Calculated properties

HSE06 hybrid DFT predicts that the (11-20) surface of AuCoO2 (space group R-3m) (12.9 Å film) has a largest on-site spin moment of 2.904 μ_B.

DFT (PBEsol) predicts that BiMnCuSe3 (space group P21/m, no. 11) (remark: not the ground state) has a cell volume per atom of 21.2 Å³ per atom.

r2SCAN meta-GGA predicts that Mg12Rb2CsAs9 (space group Cmmm, no. 65) has an E_f of -0.82 eV atom⁻¹.

r2SCAN meta-GGA gives the (100) NaRbO surface (space group P4/nmm, no. 129) (film 6.1 angstroms in thickness) a valence band maximum below the vacuum level of 2.48 eV.

HSE06 hybrid DFT gives the (100) Ag3LiCl4 surface (space group I-42m, no. 121) (film 14.5 angstroms in thickness) a calculated VBM–CBM gap of 3.38 eV.

r2SCAN meta-GGA predicts that the (001) Sc4CSn2 surface (space group I4/mmm, no. 139) (film 22.2 angstroms in thickness) has a ⟨d_NN⟩ of 2.481 Å, a slab thickness between the outermost nuclei of 19.43 Å and a separation of the closest pair of atoms of 2.225 Å.

HSE06 hybrid DFT gives substitutional Te on the Zn site in wurtzite zinc(II) oxide (space group P63mc, no. 186) (25% Te substitution) a calculated highest occupied to lowest unoccupied eigenvalue gap of 0.000 eV.

r2SCAN meta-GGA gives the (110) Al4Ni2PtRu surface (space group P4mm, no. 99) (film 6.4 angstroms in thickness) a calculated VBM–CBM gap of 0.00 eV.